{"formula": "SnSiO4", "sg": "Cmmm", "case": "+1% strain applied along the [001] axis", "xc": "PBEsol", "strain energy [meV per atom]": 1.131, "σ (uniaxial, tension positive) [GPa]": 3.615}
{"formula": "Be2Al2Si2P5N", "sg": "P1", "case": "-3.6% uniaxial strain along [100]", "xc": "r²SCAN", "strain energy [meV per atom]": 12.14, "σ (uniaxial, tension positive) [GPa]": -6.762}